Compound & Symmetry & Case & Method & Remark & Result \\
\hline
(11$\bar{2}$0)-oriented CuBaSb surface & P6$_{3}$/mmc & 6.8 Å film & N12 & - & conduction band minimum below the vacuum level 2.71 eV \\
Sc16SeS & P-62m & - & PET-MAD-S 1.6 (machine-learned potential) & - & θ$_{D}$ from elastic constants 416.0 K \\
CuMg$_{4}$O$_{5}$ & I4/mmm & Cu-site Bi, 1 in 5 & PBEsol & - & N(E) within ~0.4 eV of E$_{F}$ 0.177 states/eV per atom; net spin magnetisation per cell 0.000 μB; maximum spin magnetic moment on a single atom 0.000 μB \\
Pd$_{12}$Ti$_{3}$Zr & P4/mmm & neutral Pd vacancy (site 4 of 5), 32-atom cell & mBEEF & doubtful: the average over energy may be far from the value at the Fermi level itself, and can even change the other way & N(E) within ~0.4 eV of E$_{F}$ 0.686 states/eV per atom \\
(100)-oriented ScYMg surface & P4/nmm & 8.4 Å film & r2SCAN & - & N(E) within ~0.2 eV of E$_{F}$ 1.281 states/eV per atom \\
(0001)-oriented Pt$_{6}$Y$_{2}$P surface & R$\bar{3}$m & 11.3 Å film & HSE06 & - & N(E) within ~0.2 eV of E$_{F}$ 0.161 states/eV per atom \\
MoNbSe$_{2}$Te$_{2}$ & Cm & - & r²SCAN+D3(BJ) & - & avg. interlayer spacing 6.555 Å \\
Na$_3$PuO$_4$ & Fmmm, orthorhombic & - & HISS & - & calculated largest energy gap near the Fermi level 3.748 eV; calculated gap between the highest occupied and lowest unoccupied levels 3.748 eV; maximum spin magnetic moment on a single atom 2.620 μB \\